When Ta$_{2}$Pd (Fmmm, #69) is calculated with MACE-MPA-0 (machine-learned potential), the bulk modulus is 192 GPa.

When Sc$_{4}$Co$_{5}$RhSn$_{4}$ (Pm, #6) is calculated with PET-OMat-S (machine-learned potential), the bulk modulus is 120 GPa.

When Sc$_{2}$PdAg (Fm$\bar{3}$m, #225) is calculated with DFT (PBEsol), the bulk modulus is 108 GPa.

We ran PET-MAD-S 1.6 (machine-learned potential) on MgPt2AlGa (Fmm2) and found that its bulk modulus is 115 GPa.

We ran SevenNet-l3i5 (machine-learned potential) on IrIn6Se2S (P1) and found that its bulk modulus is 29 GPa.

When Ga$_{2}$GeTe (I$\bar{4}$2d, #122) is calculated with PET-MAD-S 1.6 (machine-learned potential), the bulk modulus is 54 GPa.

We ran SevenNet-l3i5 (machine-learned potential) on LiBa$_{2}$CuP$_{2}$ (P$\bar{6}$m2, #187) and found that its bulk modulus is 50 GPa.

When In7GaSe8 (R3m) is calculated with rVV10, the bulk modulus is 29 GPa.

We ran EAM (force field) on Co$_{3}$Ag$_{2}$Cu$_{2}$ (R3m, #160) and found that its bulk modulus is 136 GPa.

We ran PET-OMAD-S (machine-learned potential) on Ba$_{4}$AuAg$_{2}$ (C2/m, #12) and found that its bulk modulus is 20 GPa.

When PdCu$_{3}$Ag$_{5}$ (Imm2, #44) is calculated with EAM (force field), the bulk modulus is 120 GPa.

When Mg3NiIn3Ge2 (P-62m) is calculated with MACE-MPA-0 (machine-learned potential), the bulk modulus is 55 GPa.

We ran PET-MAD-S 1.6 (machine-learned potential) on ordered Zr$_{0.625}$Ti$_{0.375}$Se (Cm, #8) and found that its bulk modulus is 100 GPa.

When HgPo (Fm-3m) is calculated with hybrid DFT (HSE06), the bulk modulus is 50 GPa.

When Hf2ZrSiC4 (P3m1) is calculated with DFT (PBEsol), the bulk modulus is 163 GPa.

When Fe$_{4}$CoPt$_{3}$ (I4/mmm, #139) is calculated with DFT (PBEsol), the bulk modulus is 223 GPa.